Simulation summary

When Ni dissolved in cubic ScAl intermetallic in #221 (chemical potentials bounded by the elemental phases or spontaneous vacancy formation, competing compounds not considered) is calculated with r²SCAN (remark: this method missed its lab check; may not be converged with the cell's size; this route is in doubt), the equilibrium activation energy of diffusion by Sc vacancies, from its most stable site (Sc-rich) is 4.16 eV and the equilibrium activation energy of diffusion by Sc vacancies, from its most stable site (Al-rich) is 1.99 eV.